Computed values

DFT (LDA) predicts that the Ga(P) (q = 0) defect (site 1 of 2) in monoclinic Ga6P2AsSb3 (space group Pm) (supercell size: 24 atoms, reference: pure elements) (remark: doubtful: it includes the strain energy of another functional's geometry) has an E_form of 1.28 eV.
DFT (PBE) gives the (11-20) surface of AlB2-type YB2 (space group P6/mmm) (11.5 Å film) a DOS within ~0.2 eV of EF of 0.374 states/eV per atom.
DFT (PBEsol) gives a two-dimensional structure of tetragonal YOI (space group P4/nmm) (1-layer slab) (remark: doubtful: it includes the strain energy of another functional's geometry) a formation energy of -2.92 eV/atom.
DFT (PBE) predicts that a rhombohedral ZnSiN2(11-20) slab (space group R-3m) (7.1 Å thin film) (remark: doubtful: the cell's symmetry or starting geometry may have kept it from a lower structure) has an ionization energy of 4.56 eV.